formula; space group; system; theory; remark; result
Sr7Al12WO24Se2; Cm; -; DFT (r2SCAN); -; "lowest optical phonon frequency at Γ 28 cm⁻¹; highest Γ-point phonon frequency without LO–TO splitting 972 cm⁻¹"
hexagonal strontium mercury germanide SrHgGe (10-12); P63mc; -; DFT (r2SCAN); -; surface energy per unit area 0.72 J/m^2
orthorhombic molybdenum hemicarbide (102); -; -; DFT (r2SCAN); -; surface energy per unit area 2.74 J/m^2
Ca19Ag8N7; Fm-3m; -; DFT (r2SCAN); -; calculated Eg 0.00 eV
orthorhombic silver cadmium indium sulfide AgCd2InS4; Pmn21; -; DFT (r2SCAN); -; "rigidity modulus 16 GPa; elastic modulus (E) 44 GPa"
TiZn8Si7Sb16; I-4; (122) surface; DFT (r2SCAN); may be polar; surface energy per unit area 0.68 J/m^2
tetragonal cadmium tin sulfide Cd2SnS4; I-42m; -; DFT (r2SCAN); -; average volume per atom 26.8 A^3/atom
rhombohedral Bi2TeSe2; R3m; -; r2SCAN+rVV10; -; bulk modulus K 32 GPa
monoclinic strontium calcium iodide SrCaI4 (100); P2/m; -; r2SCAN+rVV10; -; ionization potential (IP) 7.02 eV
triclinic yttrium aluminum molybdenum oxide Y16Al15MoO48; P-1; -; r2SCAN0; -; calculated Eg 4.78 eV
Sr2Ho3Te6; C2/m; -; DFT (r2SCAN); 4f moments left out; magnetization M 0.00 μB/atom
tetragonal barium zinc nitride Ba9Zn4N; I4/m; -; r2SCAN+rVV10; -; bulk modulus K 18 GPa